First-principles data

Crystal & Space group & Case & Functional & Remark & Result \\
\hline
freestanding HfO2 membrane with (101) faces and 6 cation layers, derived from the tetragonal P42/nmc polymorph & - & indices in the a, b, c = 3.6, 3.6, 5.2 Å setting, adsorbate-free & r²SCAN on r²SCAN+rVV10 geometries & not checked against measurements & surface energy (mean of both faces) 1.3 J/m2; energy relative to the bulk monoclinic (P21/c) phase 453.9 meV per cation; energy of the crystal that it was cut from relative to the bulk monoclinic (P21/c) phase 147.5 meV per cation; magnitude of the difference between its faces' vacuum levels 0.00 eV \\
bcc Mo(110) / bcc W(110) junction & - & listed from the bottom up, strained by up to 0.3%, each crystal's close-packed rows turned from the last one's by 32° & PBEsol + Landauer transport & the same calculation in r2SCAN missed its lab check; an idealized interface & specific resistance 1.32 fΩ m²; mean electron reflection probability (incident from the lower Mo) 63.6 %; mean electron reflection probability (incident from the upper W) 51.0 %; Landauer conductance per area 0.4350 ×10¹⁵ S/m² \\
InGaZnO4 (amorphous) & - & Ga atom (bonded to 4 O; 3.39 Å from the defect) at an O vacancy (charge +2; the missing O was bonded to 1 Ga and 2 Zn; nearest metals Zn at 1.9 Å, Ga at 2.1 Å, Zn at 2.6 Å, Zn at 2.8 Å and Zn at 3.3 Å) & HSE06 on r²SCAN geometries & such values missed their lab check; a learned potential made the glass; the sign means little, as η is near 1 & quadrupole coupling C_Q of ⁷¹Ga -30.1 MHz \\
Al impurity at the Sigma 11 (332) symmetric tilt boundary about [1-10] in fcc Cu & - & segregation site: most compressed Cu, boundary area per solute atom = 1.20 nm² & r2SCAN & this method missed its lab check & segregation energy from a substitutional site in bulk Cu (negative if bound) 0.04 eV \\
Ti at the Σ3 (112)[1-10] symmetric tilt grain boundary in fcc Al & - & one solute atom per 0.78 nm² & r2SCAN & only its sign was checked against measurements; may depend on the cell's size & Rice-Wang change in the work of separation per solute atom (negative if embrittling) (solute at its most stable site on either fracture surface) 0.39 eV; change in the work of separation per area (solute at its most stable site on either fracture surface) 0.08 J/m² \\
Si2N2O on a Si(001) substrate & - & Si dangling bond (backed by three Si, a centre of the Pb family) near the interface, 0.8 Å into the Si from interface 1, total charge 0, reaction: Si• + H2 → Si-H + H & r2SCAN & one path at one site in one model; the released atom ends up bonded, not free; an end point may not be fully relaxed; more than one step, with one saddle converged; the path dips below its start; the same calculation in HSE06 missed its lab check & forward barrier 0.95 eV \\
Ga2O3 (amorphous) & - & O atom (bonded to 3 Ga; 2.75 Å from the defect) at an O vacancy holding one H (charge +1; as H on metal; the missing O was bonded to 3 Ga; nearest metals Ga at 1.8 Å, Ga at 1.8 Å, Ga at 2.6 Å, Ga at 3.1 Å and Ga at 3.4 Å) & r2SCAN & not checked against measurements; a learned potential made the glass; without the cell's charged background, about 0.2 eV higher per unit of positive charge; with the core hole its sign may differ & initial-state O 1s binding-energy shift (relative to its element's mean in the defect-free film) 0.45 eV; initial-state O 1s binding-energy shift (relative to the same atom without the defect) 0.24 eV \\
thermal AB-cycle ALD of NiSi (A = Ni(PF3)4, B = SiH3N(CH3)2) on Ni/Si-terminated NiSi(111) & - & doses: 10 Pa for 2 s then 100 Pa for 10 s, with 5 s purges & a mean-field microkinetic model on optB88-vdW//rev-vdW-DF2 (worse than guessing on published processes) & this model missed its lab check; saturation is unsure, as dense layers rebuild the surface; no growth of NiSi, with solid Si3N4 favoured; that may be false, as this functional puts deposition too far uphill & net Ni growth per cycle (100 °C) 0.00 atoms/nm²; net Si growth per cycle (100 °C) 0.00 atoms/nm² \\
reaction In(O)H(g) + e⁻ → InH⁺(g) + O(g) + 2e⁻ & - & - & r²SCAN-D4//ωB97X-D3(BJ) & not checked against measurements & thermochemical threshold energy at 0 K 11.46 eV \\
a-SiO2 with a surface OH coverage of 4.1 per nm² & - & reaction O-H* + WF6 → O-WF5* + HF, 1.45 nm² surface unit cell, gas-phase pressure of 10 Pa & transition-state theory on r²SCAN+rVV10 & this method missed its lab check on sticking probabilities; one patch of a glass that a learned potential made; the slab has a lower form & log10 of the net rate per site in s⁻¹, ignoring competing reactions (150 °C) -0.6; log10 of the net rate per site in s⁻¹, ignoring competing reactions (250 °C) -0.7; log10 of the net rate per site in s⁻¹, ignoring competing reactions (350 °C) -0.8; log10 of the net rate per site in s⁻¹, ignoring competing reactions (450 °C) -0.8 \\
amorphous InGaZnO_x (In/Ga/Zn molar ratio 4/1/1) & - & O atom (bonded to 3 In and 1 Ga; 3.68 Å from the defect) at an O vacancy holding two H (charge 0; as two H on metals; the missing O was bonded to 2 In, 1 Ga and 1 Zn; nearest metals Ga at 2.0 Å, In at 2.4 Å, Zn at 2.4 Å, In at 2.5 Å and In at 3.2 Å) & HSE06 on r²SCAN geometries & such values missed their lab check; a learned potential made the glass & quadrupole coupling C_Q of ¹⁷O 4.21 MHz \\
H/Si(111) at a coverage of one H on every top-layer Si atom & - & etch step (*Si)SiH2Cl → *SiCl + SiH2(g) (SiH2 leaving), periodic slab with a lateral area of 1.15 nm² & rev-vdW-DF2//r²SCAN+rVV10 & r2SCAN+rVV10 missed its lab check on desorption & reaction energy (to the separated products) 2.71 eV \\
an isolated pair of neutral N and Na atoms & - & lowest electronic state found, head-on collision, by centre-of-mass energy & scalar-relativistic r²SCAN & not checked against measurements & distance of closest approach (at 1 eV) 1.616 Å; distance of closest approach (at 3 eV) 1.474 Å; distance of closest approach (at 10 eV) 1.194 Å; distance of closest approach (at 30 eV) 0.895 Å; distance of closest approach (at 100 eV) 0.639 Å; distance of closest approach (at 300 eV) 0.4516 Å \\
formation of Mo(NH)I3* and H* from Mo(NH2)I3* on the Mo/N-terminated β-Mo2N(001) slab & - & - & r²SCAN+rVV10//rev-vdW-DF2 & this method puts whole depositions too far uphill; the program warned about an electronic state; close to its periodic image, so may depend on the cell's size & reaction energy (each species adsorbed separately) 0.33 eV \\
*CH3CH(CH)NC(CH3)NCH(CH2)CH3 → *CH3CH(CH)NC(CH3)NCH(CH)CH3 + *H over Co(0001) & - & - & harmonic transition-state theory on r²SCAN+rVV10//rev-vdW-DF2 & the same calculation in rev-vdW-DF2 missed its lab check on barriers; its magnetic state may differ from rev-vdW-DF2's & log10 of the forward rate constant in s⁻¹ (200 °C) 6.4; log10 of the forward rate constant in s⁻¹ (300 °C) 7.6; log10 of the forward rate constant in s⁻¹ (400 °C) 8.5; log10 of the backward rate constant in s⁻¹ (300 °C, per site at unit coverages) 2.8 \\
zinc-blende CdS & F-43m & As on S's site & HSE06 & - & distance from the As atom to its nearest neighbour, S (charge +5) 2.26 Å; displacement of the As atom from the lattice site (charge +5) 2.23 Å; distance from the As atom to its nearest neighbour, S (charge +3) 2.28 Å; displacement of the As atom from the lattice site (charge +3) 1.68 Å; distance from the As atom to its nearest neighbour, S (charge +1) 2.35 Å; displacement of the As atom from the lattice site (charge +1) 0.70 Å \\
gas-phase dissociative electron attachment e⁻ + InF3(OMe2) → InF2(OMe2) + F⁻ & - & - & PBE0-D3(BJ)//ωB97X-D3(BJ) & not checked against measurements & thermochemical threshold energy at 0 K 1.33 eV \\
F-43m phase of InP with Se-for-P substitution at 6.25% of the P positions (doping level 1.2×10²¹ cm⁻³) & - & periodic dopant array, charge state q = 0, cell fixed to the undoped r2SCAN+rVV10 lattice, no SOC & TASK on r²SCAN geometries & not checked against measurements & dopant scattering potential for electrons (rms matrix element times cell volume, between states 1.07 Å⁻¹ apart and 0.81 eV from the band edge) 45 eV Å³ \\
the reaction Ti(CH3CH(CH3)O)(NH3)* → Ti(NH3)* + CH3CH(CH3)O* on N/Ti-terminated TiN(100) & - & - & r²SCAN+rVV10//rev-vdW-DF2 & the same calculation in rev-vdW-DF2 missed its lab check; the top lies below the separated reactants or products & activation barrier from the adsorbed reactant 1.11 eV \\
amorphous InGaZnO_x (In/Ga/Zn molar ratio 2/3/1) & - & O atom (bonded to 3 In and 1 Ga; 3.12 Å from the defect) at interstitial H (charge +1; as a hydroxyl; nearest metals In at 2.7 Å, In at 2.8 Å, In at 2.9 Å, In at 2.9 Å and In at 3.0 Å) & r2SCAN & such values missed their lab check; a learned potential made the glass & quadrupole coupling C_Q of ¹⁷O 2.50 MHz; field-gradient asymmetry η 0.79 \\
CH2NH2 adsorbed on Si-terminated tetragonal WSi2(112) & - & - & r²SCAN+rVV10//rev-vdW-DF2 & the same calculation in rev-vdW-DF2 missed its lab check & formation energy (against CH4(g), NH3(g) and H2(g)) 0.33 eV \\
SiO2 on Si3N4 & - & N atom (bonded to 3 Si at 1.70 to 1.71 Å; 3.3 Å from the defect's centre; 5.6 Å into the amorphous Si3N4 from the interface) at a Si dangling bond (backed by three N) (charge -1; 6.9 Å into the amorphous Si3N4 from the interface) in a stack & HSE06 & one small model of the interface & intrinsic-atomic-orbital (IAO) charge of N (ground state) -1.09 e \\
borophosphosilicate glass with three B and two P to 14 Si (modelled as Si28B6P4O75) & - & reaction Si-O + NH3 → Si-NH2 + H-O of one molecule with one Si-O bond, at one 1.61 Å bond picked as typical, with the attacked Si bonded to 4 O, and the leaving O to 2 Si at an angle of 150° to the bond & r²SCAN+rVV10 & not checked against measurements; the glass is a bond-switching model; other bonds change too & energy of the molecule beside the bond before it reacts (relative to the free gas and the empty glass) -0.39 eV \\
formation of TiCl3* and CH3* from Ti(CH3)Cl3* on (021)-oriented C49-TiSi2 with silicon termination (axis convention a < c < b) & - & - & harmonic transition-state theory on RPBE//rev-vdW-DF2 & the surface itself rearranges; DFT didn't follow the whole path & log10 of the backward rate constant in s⁻¹ (300 °C, per site at unit coverages) -2.5 \\